First-principles data

rhombohedral NiMo$_{2}$W in R$\bar{3}$m, rhombohedral by r2SCAN+rVV10 -> D(E) averaged from about 0.2 eV below to about 0.2 eV above E$_{F}$ 0.864 states/eV per atom, average Fermi velocity 4.496 10⁵ m/s
cubic BiRuPb$_{2}$O$_{6}$ in Fm$\bar{3}$m, cubic by MVS -> D(E) averaged from about 0.2 eV below to about 0.2 eV above E$_{F}$ 0.065 states/eV per atom, electron spin polarization in an energy window around E$_{F}$ -84.55 %, maximum local spin moment 2.187 Bohr magnetons
tetragonal Ge$_{3}$C$_{2}$ in I$\bar{4}$m2, tetragonal, on the lattice of Si3C2 by r2SCAN (remark: doubtful) -> D(E) averaged from about 0.2 eV below to about 0.2 eV above E$_{F}$ 0.403 states/eV per atom
orthorhombic AlPt$_{5}$ in Cmmm, orthorhombic by WC (remark: doubtful: the average over energy may be far from the value at the Fermi level itself, and can even change the other way) -> D(E) averaged from about 0.2 eV below to about 0.2 eV above E$_{F}$ 0.822 states/eV per atom
orthorhombic Ni$_{3}$Co$_{4}$Fe in Pmm2, orthorhombic by r2SCAN -> D(E) averaged from about 0.2 eV below to about 0.2 eV above E$_{F}$ 0.835 states/eV per atom, electron spin polarization in an energy window around E$_{F}$ -68.37 %, maximum local spin moment 2.917 Bohr magnetons
Au3AsSe4 in P-43m by PBEsol+D3(BJ) -> D(E) averaged from about 0.2 eV below to about 0.2 eV above E$_{F}$ 0.572 states/eV per atom
hexagonal GeSe in P6$_{3}$/mmc, hexagonal, at 2 GPa by r2SCAN+rVV10 -> D(E) averaged from about 0.2 eV below to about 0.2 eV above E$_{F}$ 0.163 states/eV per atom, average Fermi velocity 6.979 10⁵ m/s, ΔH relative to the NaCl-type structure 93.01 meV per atom
hexagonal IrCaO$_{3}$ in P6$_{3}$22, hexagonal, +1.5% biaxial strain in the (0001) plane by r2SCAN+SOC -> D(E) averaged from about 0.2 eV below to about 0.2 eV above E$_{F}$ 0.347 states/eV per atom, average in-plane normal stress (+ tensile, − compressive) 2.600 GPa
tetragonal Fe$_{2}$Sr$_{2}$OSe$_{2}$F$_{2}$ in I4/mmm, tetragonal, spins alternating (101) planes by PBEsol -> D(E) averaged from about 0.2 eV below to about 0.2 eV above E$_{F}$ 0.651 states/eV per atom, maximum local spin moment 3.008 Bohr magnetons, energy relative to the ferromagnetically initialized state 49.89 meV per Fe atom
orthorhombic Ti$_{3}$Nb$_{2}$ZrGe$_{2}$Si in Amm2, orthorhombic, +2.4% biaxial strain in the (010) plane by r2SCAN -> D(E) averaged from about 0.2 eV below to about 0.2 eV above E$_{F}$ 0.312 states/eV per atom, total energy per atom referenced to zero strain 16.64 meV per atom, average in-plane normal stress (+ tensile, − compressive) 6.519 GPa
orthorhombic Zr$_{3}$GeN in Cmcm, orthorhombic by LDA -> D(E) averaged from about 0.2 eV below to about 0.2 eV above E$_{F}$ 0.467 states/eV per atom
tetragonal Al$_{5}$Ti$_{4}$Cu in P4/mmm, tetragonal by LDA -> D(E) averaged from about 0.2 eV below to about 0.2 eV above E$_{F}$ 0.729 states/eV per atom
Ti3Co2RuSi3 in Amm2 by MS2 (remark: doubtful: the average over energy may be far from the value at the Fermi level itself, and can even change the other way) -> D(E) averaged from about 0.2 eV below to about 0.2 eV above E$_{F}$ 0.528 states/eV per atom
alpha-As, at 2 GPa by LDA+SOC -> D(E) averaged from about 0.2 eV below to about 0.2 eV above E$_{F}$ 0.070 states/eV per atom
rhombohedral Pd$_{3}$IrY$_{2}$ in R$\bar{3}$m, rhombohedral by r2SCAN+rVV10 -> D(E) averaged from about 0.2 eV below to about 0.2 eV above E$_{F}$ 0.718 states/eV per atom
tetragonal V$_{5}$Ta$_{4}$ in I4/mmm, tetragonal, on the lattice of Ta4Nb5 by LDA -> D(E) averaged from about 0.2 eV below to about 0.2 eV above E$_{F}$ 1.901 states/eV per atom